| Formula | Symmetry | Method | Heat of formation [eV/atom] |
|---|---|---|---|
| P4S3I2 | No. 11 | r²SCAN+D4 | -0.1 |
| DyLi5S4 | No. 160 | r2SCAN | -1.7 |